Simulation summary

## antiperovskite SnSr$_{3}$O (space group Pm-3m)
HSE06 results
frequency of the lowest Γ-point optical mode (negative values denote imaginary frequencies): 80.47 1/cm

## orthorhombic NiIr$_{2}$La$_{2}$ (space group Immm)
PET-OMat-S (machine-learned potential) results
frequency of the lowest Γ-point optical mode (negative values denote imaginary frequencies): 60.50 1/cm

## CdI2-type titanium ditelluride, ε = +1.5% along [1-100], all other strain components zero
rVV10 results
frequency of the lowest Γ-point optical mode (negative values denote imaginary frequencies): 94.16 1/cm

## Sr2PdCu (space group R3m), -3% biaxial strain in the (11-20) plane
PBEsol results
frequency of the lowest Γ-point optical mode (negative values denote imaginary frequencies): 74.70 1/cm

## rhombohedral In$_{2}$AlLaO$_{6}$ (space group R-3)
HSE06 results
frequency of the lowest Γ-point optical mode (negative values denote imaginary frequencies): 104.9 1/cm

## rhombohedral ordered AgMg$_{0.5}$Hg$_{0.5}$F$_{3}$ (space group R-3)
PET-MAD-S 1.6 (machine-learned potential) results
frequency of the lowest Γ-point optical mode (negative values denote imaginary frequencies): 38.75 1/cm

## Ga4TeS3 (space group P3m1), -0.75% biaxial strain in the (0001) plane
rVV10 results
frequency of the lowest Γ-point optical mode (negative values denote imaginary frequencies): 19.95 1/cm

## Nb2AlC (space group R3m)
PBEsol results
frequency of the lowest Γ-point optical mode (negative values denote imaginary frequencies): 177.2 1/cm

## tetragonal ordered Mg$_{0.25}$Hg$_{0.75}$Te (space group P-4m2)
r2SCAN results
frequency of the lowest Γ-point optical mode (negative values denote imaginary frequencies): 16.66 1/cm

## hexagonal Hg$_{3}$SeTe$_{2}$ (space group P6$_{3}$mc)
r2SCAN results
frequency of the lowest Γ-point optical mode (negative values denote imaginary frequencies): 14.06 1/cm

## monoclinic PbCs$_{2}$Br$_{4}$ (space group C2/m)
PBEsol results
frequency of the lowest Γ-point optical mode (negative values denote imaginary frequencies): 36.58 1/cm
mean electronic dielectric constant ε$_{∞}$: 3.751
long-wavelength index of refraction (isotropic average): 1.937

## orthorhombic IrRuY (space group Imma)
PET-OMAD-S (machine-learned potential) results
frequency of the lowest Γ-point optical mode (negative values denote imaginary frequencies): 69.11 1/cm